DFT (r2SCAN) gives a Ga atom (with a share of the trapped electrons; neighbours O at 1.88, 1.89 and 1.96 Å; nearest metal Ga at 2.41 Å; 2.7 Å from the defect) at interstitial H (charge -1; as a hydroxyl; nearest metals Ga at 2.3 Å, Ga at 2.5 Å, Ga at 2.6 Å, Ga at 2.7 Å and Ga at 2.7 Å) in amorphous In-Ga oxide (In:Ga = 1:5) (remark: not checked against measurements; a learned potential made the glass; metals trap two of the electrons, and in HSE06 such forms are almost never as stable as charge +1; includes a lasting rearrangement of the glass; without the cell's charged background, about 0.2 eV higher per unit of positive charge; with the core hole its sign may differ) an initial-state gallium 1s core-electron binding energy minus its mean value in the film without defects of -0.39 eV and an initial-state gallium 1s core-electron binding energy minus that of the same atom without the defect of -0.40 eV.

DFT (LDA) gives Gd-doped polar orthorhombic HfO2 (Pca2₁) with Gd on 6.25% of cation sites and charge-compensating vacancies on 1.56% of O sites ((001) layer under equibiaxial strain of -2%, one Hf30Gd2O63 special quasi-random cell, domain-wall-free polarization reversal through the tetragonal phase) (remark: not checked against measurements) a polarisation switching barrier of 53.9 meV per formula unit, an energy of the switched state referenced to the as-built state, dopants staying on the same sites of 24.7 meV per formula unit and a Psp (half the switching charge along c) of 56.0 μC cm⁻².

ωB97M-V//r2SCAN+rVV10 gives the reaction Zr* + 4 F* + 4 Ga(NMe2)3(g) → Zr vacancy + Zr(NMe2)4(g) + 4 GaF(NMe2)2(g) at a top Zr atom (originally bonded to 6 F; already out on the surface, 6.4 Å from its lattice site) on fluorinated (-111) surface of monoclinic ZrO2 with 18.0 F atoms per nm² (1.33 nm² cell of a rebuilt version of the surface) (remark: r2SCAN+rVV10 missed its lab check on which materials etch; the surface has many rebuilt forms, and lower ones may exist; the surface is metastable, as it has a lower form) a net reaction energy per atom removed of 4.67 eV.

r2SCAN+rVV10 predicts that an individual silver atom adsorbed on the (111) surface of rhodium under an equibiaxial compressive strain of 3% (remark: this method missed its lab check on metal adatoms; the slab's magnetism may be an artefact) has an Eb of the adatom relative to the free atom (negative = bound) of -2.832 eV.